Computed values

r2SCAN meta-GGA gives Bi substituting for Sn in SnTi3O7 (space group P21/m) (1 in 4) a substitution energy E_sub of 0.81 eV.

r2SCAN meta-GGA gives As incorporated on the Sb sublattice (As_Sb) in Sc4Ge2Sb (space group I-42d) (1/4 substitution) a substitution energy E_sub of -0.84 eV.

HSE06 hybrid DFT gives Ga incorporated on the Pb sublattice (Ga_Pb) (site 1 of 4) in Pb7Se5Te2 (space group C2/m) (1/21 substitution) (remark: doubtful: it includes the strain energy of another functional's geometry) a substitution energy E_sub of 1.24 eV.

DFT (PBEsol) predicts that Ta incorporated on the Nb sublattice (Ta_Nb) (site 3 of 3) in Nb3WV2C6 (space group Pm) (1/6 substitution) has a substitution energy E_sub of -0.12 eV.

r2SCAN+rVV10 predicts that Hg incorporated on the Ga sublattice (Hg_Ga) (site 2 of 5) in Rh3Ga5 (space group P-1) (1/20 substitution) has a substitution energy E_sub of 1.67 eV.

DFT (PBEsol) predicts that Pb incorporated on the Mg sublattice (Pb_Mg) in Mg3Ru3Ga2B (space group P31m) (1/9 substitution) has a substitution energy E_sub of 1.50 eV.

MACE-MPA-0 (machine-learned potential) gives Mn incorporated on the Cr sublattice (Mn_Cr) (site 3 of 4) in TlCr3Se5 (space group P-1) (1/12 substitution) a substitution energy E_sub of 0.15 eV.

PET-MAD-S 1.6 (machine-learned potential) gives Hg substituting for Al in La2Ni4AlP3 (space group P-4m2) (1 in 4) a substitution energy E_sub of 1.52 eV.